Calculated properties

Compound & Case & Theory & Remark & Net Al growth per cycle (300 °C) [atoms/nm²] & Net Ni growth per cycle (300 °C) [atoms/nm²] \\
\hline
thermal ALD of NiAl on Al-terminated NiAl(100) using NiCp(NO) and Al(CH$_{3}$)$_{3}$ dosed in that order & doses: 10 Pa for 2 s then 100 Pa for 10 s, with 5 s purges & a mean-field microkinetic model on RPBE//rev-vdW-DF2 (worse than guessing on published processes) & this model missed its lab check; growth from the precursor alone may be false; the precursor already loosens a ligand as it lands; the model has no sink for the precursor's carbon, so any that stays limits growth; saturation is unsure, as dense layers rebuild the surface; no growth of NiAl, with solid C favoured; that may be false, as this functional puts deposition too far uphill; the co-reactant alone keeps depositing its own metal & 0.019 & 0.00 \\